Computed values

crystal; symmetry; system; functional; remark; result
bare Ru(0001); -; "C atom (in C4H9S; bonded to 2 H, C and S) of reacted BuSH (split into C4H9S (on Ru) and H (on Ru)), coverage 0.99 per nm²"; r²SCAN+rVV10; other products may be lower; "bond length C-H 1.09 Å; bond length C-C 1.52 Å; bond length C-S 1.84 Å; height above the adsorbate-free surface's top heavy atom 3.5 Å"
CaTiO₃ perovskite (2 Ta_Ti + 1 Ca vacancy per 8 f.u.); -; lowest arrangement found, stress-free, space group P1, pseudocubic axes a ≤ b ≤ c, single domain at 0 K and fixed strain; r²SCAN+rVV10 with PBEsol's Born charges and ε∞; "this method missed its lab check; the cell is polar, so this may be a frozen ferroelectric's response; r2SCAN+rVV10 overestimates undoped CaTiO3's permittivity"; "permittivity between fields of ±1 MV/cm (along b) 102; polarization induced by 1 MV/cm (along b, in the stiffer sense) 8.62 μC/cm²; energy density stored at 1 MV/cm (along b, in the stiffer sense) 4.01 J/cm³; polarization induced by 1 MV/cm (along b, in the softer sense) 9.32 μC/cm²; energy density stored at 1 MV/cm (along b, in the softer sense) 4.40 J/cm³"
amorphous In-Ga-Zn oxide (In:Ga:Zn = 1:2:1); -; O atom (bonded to 2 In, 1 Ga and 1 Zn at 1.91 to 2.29 Å), defect-free, quenched sample 3; r²SCAN with semicore states; "such values missed their lab check; a learned potential made the glass"; quadrupole coupling C_Q of ¹⁷O -3.96 MHz
cubic aluminum arsenide; F-43m; γ-line for a rigid shift of 1/2[1-10] on the (111) plane, in the shuffle set, with 2×10²⁰ free electrons per cm³; LDA on r²SCAN geometries; not checked against measurements; unstable stacking fault energy (also relaxed sideways) 906 mJ/m²
the reaction CH3OH* → CH3* + OH* on Sc/Si-terminated ScSi(010) (axes c < a < b); -; -; optB88-vdW//rev-vdW-DF2; the same calculation in rev-vdW-DF2 missed its lab check; energy of the transition state relative to the gas-phase reactant -0.22 eV
S interstitial embedded within the layer of free-standing single-layer Janus 2H-MoSSe; -; -; dielectric-dependent range-separated hybrid r²SCAN; "the same atoms are lower as another defect; such values missed their lab check"; "transition level above valence band (0/-1) 2.49 eV; transition level below conduction band (0/-1) 0.11 eV; transition level relative to the vacuum level (0/-1) -3.85 eV"
amorphous indium gallium zinc oxide with an atomic ratio of In:Ga:Zn = 5:1:6; -; "In atom (bonded to 5 O; 2.82 Å from the defect) at interstitial H (charge +1; as a hydroxyl; nearest metals In at 2.6 Å, In at 2.6 Å, In at 2.7 Å, In at 2.8 Å and Zn at 3.5 Å)"; LAK on r²SCAN geometries; "such values missed their lab check, which had only other elements; a learned potential made the glass; includes a lasting rearrangement of the glass"; quadrupole coupling C_Q of ¹¹⁵In 193 MHz
*Al(C₂H₅) → *Al + *C₂H₅ on IrAl(110), Al/Ir-terminated; -; -; rev-vdW-DF2; this method puts whole depositions too far uphill; reaction energy (each species adsorbed separately) 0.70 eV
the gas-phase reaction [Al(OEt)3]2 → 2 Al(OEt)3; -; -; a collision-limit estimate on r²SCAN-D4//PBE0-D3(BJ); not checked against measurements; "log10 of an upper bound on the high-pressure rate constant in s⁻¹ (200 °C) -10.1; log10 of an upper bound on the high-pressure rate constant in s⁻¹ (300 °C) -4.7; log10 of an upper bound on the high-pressure rate constant in s⁻¹ (400 °C) -0.9"
clean molybdenum (110) surface; -; "reaction Si(nPr)Cl3 → SiC3H7* + Cl* + Cl* + Cl* (in which further bonds part too; Si(nPr)Cl3 = trichloro(propyl)silane), 1.12 nm² cell, gas at 10 Pa"; transition-state theory on optB88-vdW//r²SCAN+rVV10; "r2SCAN+rVV10 missed its lab check on sticking probabilities; an upper limit; no saddle was found"; log10 of the reaction probability per collision (250 °C) 0.0
the reaction SiH2N(CH3)2* → SiHN(CH3)2* + H* on W(110); -; -; rev-vdW-DF2; this method missed its lab check; activation barrier from the adsorbed reactant 0.14 eV
Mo-substituted ZnO (P63mc, Zn-site dopant fraction 2.08%, dopant density 8.8×10²⁰ cm⁻³); -; periodic array of neutral dopants, at the undoped r2SCAN lattice, no spin-orbit coupling; LAK on r²SCAN geometries; not checked against measurements; "Fermi level above the conduction band edge (undoped host with as many electrons in rigid bands) 1.437 eV; density of states at the Fermi level (undoped host with as many electrons in rigid bands) 2.6e+21 per eV per cm³"